We ran SevenNet-0 (machine-learned potential) on tetragonal Br3Ca2CdSb (P4/mmm, No. 123) (remark: doubtful: the cell and its end members may not have kept one structure) and found that its E_mix (ref. Ca3SbBr3 and Cd3SbBr3, both Pm-3m) is -30.07 meV atom⁻¹.